Q: What does PBEsol+SOC give for Fe4 Ni1 Pt4 (No. 139)?
A: The net spin moment is 1.44 μ_B/atom.

Task: estimate the LDA result for a nanosheet of Ba1 F12 Rh2 (No. 2) (2-layer slab).
Answer: net spin moment 0.27 μ_B/atom

Task: estimate the HSEsol result for the (010) facet of Ag1 Co2 F8 Ni1 (No. 65) (10.2-Å-thick slab) (remark: not the ground state).
Answer: net spin moment 0.75 μ_B/atom

Q: What does HSE06 give for Gd1 Pd2 Si2 (No. 69)?
A: The net spin moment is 1.43 μ_B/atom.

Q: What does LDA give for Ga1 Pu1 Zn1 (No. 74)?
A: The net spin moment is 1.76 μ_B/atom.

Task: estimate the PBEsol result for the (100) facet of Ge2 Ho1 Ru2 (No. 139) (8.4-Å-thick slab).
Answer: net spin moment 0.74 μ_B/atom

Task: estimate the PBEsol result for RbMoBr6 (R-3m).
Answer: net spin moment 0.12 μ_B/atom

Task: estimate the PBEsol result for the (100) facet of Bi1 Ce1 O1 S2 (No. 129) (8.0-Å-thick slab).
Answer: net spin moment 0.12 μ_B/atom